r²SCAN gives a neutral Os monovacancy (V(Os)) in titanium osmium phosphide (TiOsP) (space group P31m) (27-atom cell) an average outward displacement of the defect's nearest neighbors of -0.025 Å and a greatest distance moved by any host atom of 0.221 Å.